First-principles data

Crystal, Space group, Method, Result
monoclinic PbSn5Te6, C2/m, DFT-HSE06, calculated band-gap energy 0.38 eV
hexagonal Mn2CSb, P6_3/mmc, DFT-HSE06, net magnetization 2.05 Bohr magnetons per atom